| compound | symmetry | case | method | remark | result |
|---|---|---|---|---|---|
| W3MoSe6Te2 | P3m1 | -0.75% biaxial strain in the (0001) plane | rev-vdW-DF2 | - | hole mass (harmonic mean over directions) 1.041 m_e |
| Sn2AlLiAs4 | I-4 | at 3 GPa | GLLB-SC | - | hole mass (harmonic mean over directions) 0.219 m_e |
| SiO2 | P6222 | -1.5% biaxial strain in the (0001) plane | DFT-PBEsol | doubtful | hole mass (harmonic mean over directions) 2.234 m_e |
| SnHfS4 | C2/c | - | DFT-r2SCAN | - | hole mass (harmonic mean over directions) 1.508 m_e; energy relative to the I-4m2 order -16.48 meV/atom |
| Al2Sc4GaN7 | I4mm | biaxial ε∥ = +0.75%, (110) plane | DFT-PBE | - | hole mass (harmonic mean over directions) 0.354 m_e; energy relative to the unstrained cell 1.382 meV/atom; mean in-plane stress, positive in tension 2.925 GPa |
| PbFCl-type BaFCl | - | - | DFT-PBE | - | hole mass (harmonic mean over directions) 1.712 m_e |
| SnGeSi2O8 | C2 | uniaxial strain ε = +0.8% along [100] | DFT-r2SCAN | - | hole mass (harmonic mean over directions) 3.393 m_e |
| GaY4N5 | R3m | - | SCAN | doubtful | hole mass (harmonic mean over directions) 6.421 m_e |
| ordered W0.25Mo0.75Te2 | Pmm2 | - | GLLB-SC | doubtful | hole mass (harmonic mean over directions) 0.629 m_e |
| MgBe3O4 | Pm | - | rSCAN | doubtful | hole mass (harmonic mean over directions) 1.774 m_e |
| ordered Mg0.75Zn0.25S | C2/m | - | LAK | doubtful | hole mass (harmonic mean over directions) 0.771 m_e |
| Al3InP2As2 | Pm | biaxial ε∥ = +0.8%, (001) plane | DFT (LDA) | - | hole mass (harmonic mean over directions) 0.189 m_e |
| Ag2KPS4 | I-42m | - | DFT-PBE | - | hole mass (harmonic mean over directions) 0.573 m_e |
| BaAl2HfO6 | P4/mmm | at 2.5 GPa | revTPSS | doubtful | hole mass (harmonic mean over directions) 1.823 m_e |
| GeSi2N4 | Pm | uniaxial strain ε = -3% along [100] | DFT-PBEsol | - | hole mass (harmonic mean over directions) 1.162 m_e; energy relative to the unstrained cell 7.988 meV/atom; uniaxial stress, positive in tension -7.357 GPa |
| SnPbO2 | - | isolated sheet, +2% in-plane uniaxial strain perpendicular to the shortest lattice vector, other dimensions fixed | MS2 | - | hole mass (harmonic mean over directions) 4.015 m_e |
| SnGeSiO6 | P2 | - | DFT-PBE | doubtful | hole mass (harmonic mean over directions) 2.750 m_e |
| ordered Hf0.25Ti0.75O2 | Cm | - | GFN1-xTB (tight binding) | doubtful | hole mass (harmonic mean over directions) 4.237 m_e |
| GeSi2 | P-3m1 | - | DFT-PBEsol | doubtful: the gap is so narrow that the bands may be inverted | hole mass (harmonic mean over directions) 0.141 m_e |
| Ga3Fe | P42/mnm | biaxial ε∥ = +2%, (001) plane | DFT-PBE | - | hole mass (harmonic mean over directions) 0.911 m_e; energy relative to the unstrained cell 6.951 meV/atom; mean in-plane stress, positive in tension 3.370 GPa |
| SnMg4O5 | R-3m | - | DFT-r2SCAN | - | hole mass (harmonic mean over directions) 1.548 m_e |
| ScNaSe2O6 | Pnma | - | DFT-PBEsol | - | hole mass (harmonic mean over directions) 1.800 m_e |
| BiLi5O | F-43m | at 8 GPa | DFT-PBEsol | - | hole mass (harmonic mean over directions) 0.210 m_e |
| FeLa2NaO6 | R-3 | biaxial ε∥ = -1%, (11-20) plane | LAK | doubtful | hole mass (harmonic mean over directions) 4.231 m_e |